Simulation summary

KAgF2 (R-3m) by HSE06+BSE => binding energy of the lowest direct exciton 2.561 eV, energy of the lowest bright exciton 3.501 eV
tetragonal HfSc2Au (P4/mmm, no. 123) by DFT (r2SCAN) => density 9.069 g/cm³, mean distance to the nearest neighbour 3.003 Å, lattice constant a 3.225 Å, lattice constant c 8.190 Å, mean distance from the Sc site to its 12 nearest neighbours 3.121 Å
FeSi (Pm-3m), +1% biaxial strain in the (111) plane by MS0 => volume 10.2 Å³ per atom
CaBiSbF8 (Cm) by PET-MAD-S 1.6+D3(BJ) (machine-learned potential) => lowest optical phonon at the zone centre (negative if imaginary) 26.15 cm⁻¹
triclinic ordered AgZnInTe1.5Se1.5 (P1, no. 1) by HISS => electron effective mass 0.12 electron masses
InGa3PSbAs2 (Pmm2) by hybrid DFT (HSE06) => mean distance from Sb to its 4 nearest neighbours 2.633 Å
MgHgO2 (R-3m), at 8 GPa by hybrid DFT (HSE06) (remark: doubtful: two programs disagree under PBEsol) => mean distance to the nearest neighbour 1.990 Å
CsRbCl2 (P4/mmm) by DFT-PBEsol => static dielectric constant 8.2
rhombohedral Nb3N2 (R-3c, no. 167) by DFT-PBEsol => phonon-limited resistivity at 300 K 40.5 μΩ cm
KNa2LaI6 (R3), +1.5% biaxial strain in the (0001) plane, other dimensions held by DFT (r2SCAN) => mean distance to the nearest neighbour 3.237 Å, shortest distance from Na to its first shell of neighbours 3.214 Å, longest distance from Na to its first shell of neighbours 3.343 Å
PtNiGeSi (Pmm2), at 5 GPa by hybrid DFT (HSE06) => calculated band gap 0.00 eV
orthorhombic Li3RhO4 (Cmmm, no. 65), +2% (010) biaxial strain by revPBE0 => magnetic moment 0.00 μB per atom
cubic Ca6SnSe2S6 (Fm-3m, no. 225) by mBEEF => formation energy -1.94 eV per atom
orthorhombic AgGaC4P2N2 (Cmm2, no. 35) by hybrid DFT (HSE06) => calculated smallest direct gap 4.335 eV
orthorhombic ordered Ta0.5Nb0.5RhPtZn (C222, no. 21) by DFT-PBEsol => elastic Debye temperature 329.0 K
Fr2NaGaCl5F (I4mm), +1.8% shear strain between [110] and [001] by DFT (r2SCAN) => energy relative to the unstrained cell 0.455 meV/atom, shear stress 0.311 GPa
rhombohedral Sr2Pt3Zn (R-3m, no. 166) by DFT (r2SCAN) => density of states within about 0.4 eV of the Fermi level 0.329 states/eV per atom, highest zone-centre vibration of the computed cell 194.8 cm⁻¹
orthorhombic HgZn2TeSe2 (Imm2, no. 44) by Stillinger-Weber (force field) => highest zone-centre vibration of the computed cell 316.6 cm⁻¹
B2 PdIn, +2% (111) biaxial strain by DFT (r2SCAN) => volume 17.8 Å³ per atom
tetragonal YB2C2 (I4/mcm, no. 140) by PET-MAD-S 1.6 (machine-learned potential) => volume 10.4 Å³ per atom
cubic Sc2NiZn (Fm-3m, no. 225) by BLYP => formation energy -0.47 eV per atom
orthorhombic ordered In0.2Ga0.2Al0.6As (Imm2, no. 44) by PET-MAD-S 1.6 (machine-learned potential) => bulk modulus 65 GPa
tetragonal Mg2CuAgSb2 (P-4m2, no. 115) by PET-OMAD-S (machine-learned potential) => volume 21.0 Å³ per atom
tetragonal LaTiBN (P4/nmm, no. 129), lattice parameters set to LaRuBN values by hybrid DFT (HSE06) => calculated band gap 0.00 eV